Calculated properties

Crystal; System; Method; Remark; Result
the gas-phase reaction SiH3(OEt) → SiH2(OEt) + H; -; r²SCAN-D4//PBE0-D3(BJ); -; bond dissociation enthalpy, ΔH_298 367.2 kJ mol⁻¹
gas-phase reaction Mo(C6H6)(CO)3 → Mo(CO)3 + C6H6; -; r²SCAN-D4//PBE0-D3(BJ); not checked against measurements; bond dissociation enthalpy, ΔH_298 243.7 kJ mol⁻¹
gas-phase reaction HfF2Cl2 → HfFCl2 + F; -; PBE0-D3(BJ); not checked against measurements; "bond dissociation enthalpy, ΔH_298 646.1 kJ mol⁻¹; reaction entropy ΔS_r (298 K, 1 bar) 142 J/(mol K)"
gas-phase reaction Zr(OMe)3(OiPr) → Zr(OMe)3 + OiPr; -; CCSD(T)//PBE0-D3(BJ); not checked against measurements; bond dissociation enthalpy, ΔH_298 482.9 kJ mol⁻¹
gas-phase reaction MgCp(NMe2) → MgCp + NMe2; -; r²SCAN-D4//PBE0-D3(BJ); not checked against measurements; bond dissociation enthalpy, ΔH_298 253.6 kJ mol⁻¹
the gas-phase reaction La(C5Me5)3 → La(C5Me5)2 + C5Me5; -; ωB97M-V//PBE0-D3(BJ); "not checked against measurements; the functionals disagree widely"; "bond dissociation enthalpy, ΔH_298 316.0 kJ mol⁻¹; reaction Gibbs free energy at 298 K and 1 bar 233 kJ mol⁻¹; reaction Gibbs free energy at 500 K and 1 bar 178 kJ mol⁻¹; reaction Gibbs free energy at 700 K and 1 bar 123 kJ mol⁻¹"
gas-phase reaction Pd(tfac)2 → Pd(tfac) + tfac; tfac: trifluoroacetylacetonato; r²SCAN-D4//PBE0-D3(BJ); not checked against measurements; bond dissociation enthalpy, ΔH_298 370.6 kJ mol⁻¹
gas-phase reaction SiH3(OH) → SiH3 + OH; -; ωB97M-V//PBE0-D3(BJ); not checked against measurements; "bond dissociation enthalpy, ΔH_298 514.6 kJ mol⁻¹; reaction Gibbs free energy at 298 K and 1 bar 472 kJ mol⁻¹; reaction Gibbs free energy at 500 K and 1 bar 443 kJ mol⁻¹; reaction Gibbs free energy at 700 K and 1 bar 413 kJ mol⁻¹"
gas-phase reaction TiEt(OMe)3 → TiEt(OMe)2 + OMe; -; ωB97M-V//PBE0-D3(BJ); "not checked against measurements; unsure, as CCSD(T) disagrees"; "bond dissociation enthalpy, ΔH_298 410.2 kJ mol⁻¹; reaction Gibbs free energy at 298 K and 1 bar 357 kJ mol⁻¹; reaction Gibbs free energy at 500 K and 1 bar 319 kJ mol⁻¹; reaction Gibbs free energy at 700 K and 1 bar 280 kJ mol⁻¹"
gas-phase reaction AlMe2(NMe2) → AlMe(NMe2) + Me; -; ωB97M(2)//PBE0-D3(BJ); not checked against measurements; bond dissociation enthalpy, ΔH_298 354.4 kJ mol⁻¹
gas-phase reaction Mg(OMe)2 → Mg(OMe) + OMe; -; ωB97M(2)//PBE0-D3(BJ); not checked against measurements; bond dissociation enthalpy, ΔH_298 376.5 kJ mol⁻¹
gas-phase reaction BF3(py) → BF3 + pyridine; py: pyridine; ωB97M(2)//PBE0-D3(BJ); this method missed its lab check; bond dissociation enthalpy, ΔH_298 100.0 kJ mol⁻¹